DFT results

| formula | symmetry | method | remark | result |
|---|---|---|---|---|
| HfTiSi2O8 | P1 | PET-OMat-S (machine-learned potential) | - | mean atomic volume 20 Å3/atom |
| Li2MgBi | P4/mmm | PET-OMat-S (machine-learned potential) | doubtful: the cell and its end members may not have kept one structure | enthalpy of mixing ΔH_mix from the P4/mmm end members LiBi and LiMg -122.0 meV atom⁻¹ |